Simulation summary

a NiAl(001)/KNbO3(001)/NiAl(001) capacitor (P4mm film, Ni-terminated electrodes) under short-circuit boundary conditions (17 cation planes thick, ending in NbO2, CsCl-type NiAl strained to fit the film, abrupt single-domain model) was studied in LDA on r²SCAN+rVV10 geometries (remark: the same calculation in HSE06 missed its lab check; sensitive to the k-mesh; carriers spilled into the film in r2SCAN+rVV10, so barriers and fields reflect a pinned band edge, not the interface), where its electron barrier (interface that the polarization points away from) equals -0.11 eV, its electron barrier (interface that the polarization points toward) equals -0.45 eV, its hole barrier (interface that the polarization points away from) equals 1.63 eV and its hole barrier (interface that the polarization points toward) equals 1.97 eV.
the reaction Ru(C2H5)Cp(CO)2* → Ru(C2H5)(CO)2* + (Cp)* on Ru(0001) precovered with 7.5 H per nm² (1.59 nm² cell) was studied in optB88-vdW//rev-vdW-DF2 (remark: the same calculation in rev-vdW-DF2 missed its lab check on clean surfaces' barriers; DFT didn't follow the whole path; the clean surface's value is doubtful; it binds differently on the clean surface), where its energy of the transition state less that on the clean surface, both relative to the gas equals 0.22 eV.
Within r²SCAN, the V_Os–N complex in OsAl intermetallic (No. 221) (N next to 2 Al and 3 Os) is found to have a vibrational energy ħω of N in the fixed host (lowest of three modes) of 57 meV, a vibrational energy ħω of N in the fixed host (middle of three modes) of 67 meV and a vibrational energy ħω of N in the fixed host (highest of three modes) of 101 meV.
The ligand transfer O* + CF4 → O-CF3* + F*, which hands F to a top Zn atom (originally bonded to 3 O) on clean (10-10) facet of wurtzite-structure ZnO (1.34 nm² cell) was studied in RPBE//r²SCAN+rVV10 (remark: not checked against measurements), where its activation barrier (from the adsorbed state) equals 2.32 eV, its transition-state energy (relative to the separated reactants) equals 2.50 eV, its reverse barrier equals 3.29 eV and its overall barrier (largest rise from any state to a later one) equals 2.50 eV.
Within r²SCAN-D4//PBE0-D3(BJ), the gas-phase reaction In(Me-amd) → In + Me-amd (Me-amd: N,N'-dimethylacetamidinato) (remark: not checked against measurements; spin-orbit coupling is treated only roughly) is found to have a bond dissociation enthalpy at 298 K of 301.5 kJ/mol.
Within HISS, O_i in a melt-quenched a-InGaZnO4 model, dT/dt = -270 K/ps during the quench (at a site where it rests at charge 0 as a peroxide ion, with O bonded to In at 2.16 Å, In at 2.19 Å, Zn at 2.37 Å, and O bonded to Zn at 1.96 Å, Zn at 2.06 Å, Fermi level at the conduction band minimum, against ½O2) (remark: a learned potential made the glass; not checked against measurements, and a related check on crystals missed; a single hole may be bound too weakly; one site in one model; a lower form of another sort isn't counted) is found to have a formation energy (charge -1) of 0.13 eV.
Within r²SCAN+rVV10//rev-vdW-DF2, adsorbed CH3CH(CH2)O on Si–Ti-terminated C54-TiSi2(131) (lattice constants ordered a < b < c) (remark: the same calculation in rev-vdW-DF2 missed its lab check) is found to have a formation energy (against CH4(g), H2O(g) and H2(g)) of 0.78 eV.
H2SO4-mediated Si–N bond cleavage in the Si(OH)3-NH2 cluster model of SiN_x in water (3 further explicit waters, etchant at 1 mol/L, its parts already together, associative path) was studied in ωB97M-V/C-PCM//B3LYP-D4 (remark: this method missed its lab check; in ωB97M-V/SMD it lies below a neighboring minimum, so is no barrier from that side), where its Gibbs energy of the first transition state relative to the separated reactants (Si-O forms and H transfer, 25 °C) equals -35.2 kJ/mol.
InAs:Zn (F-43m, N_Zn = 5.6×10²⁰ cm⁻³, 3.12% of In sites) (periodic array of neutral dopants, at the undoped r2SCAN+rVV10 lattice, no spin-orbit coupling) was studied in LAK on r²SCAN geometries (remark: not checked against measurements), where its shift of the valence band edge on doping (aligned at the host's cores) equals 0.057 eV, its spectral weight kept by the valence band edge equals 99 %, its share of the valence band edge on Zn equals 1.4 %, its shift of the conduction band edge on doping (aligned at the host's cores) equals 0.050 eV, its spectral weight kept by the conduction band edge equals 100 % and its share of the conduction band edge on Zn equals 1.2 %.
Within r²SCAN+rVV10//rev-vdW-DF2, CH3C(C)(CH3)NH2(ads) → CH3C(C)CH3(ads) + NH2(ads) on Rh(111) (remark: the same calculation in rev-vdW-DF2 missed its lab check; the slab's lower magnetic state isn't used) is found to have an activation barrier from the adsorbed reactant of 1.16 eV.
a Si dangling bond (backed by two Si and one O) near the interface of SiO2 on Si(001) under 1.5% biaxial tension (0.7 Å into the Si from interface 2, total charge 0, reaction: Si• + H2 → Si-H + H) was studied in LC-ωPBE (remark: one path at one site in one model; the released atom ends up bonded, not free; the same calculation in HSE06 missed its lab check), where its energy of the initial state relative to the neutral dangling bond alone and H2 in the gas equals 0.55 eV, its energy of the transition state relative to the neutral dangling bond alone and H2 in the gas equals 1.35 eV and its reaction energy from separated reactants to separated products equals 1.06 eV.
Within r²SCAN+rVV10, the reaction Ta(NMe2)5 → C10H29N5Ta* + H* (by C-H scission; Ta(NMe2)5 = pentakis(dimethylamido)tantalum) on bare cobalt(0001) (0.84 nm² cell) (remark: crowded by its periodic images) is found to have a C-H distance at the transition state (a bond that the reaction breaks) of 1.67 Å, a lower bound on the transition state's imaginary frequency of 486 cm-1 and a zero-point correction to the transition-state energy (relative to the separated reactants) of -0.16 eV.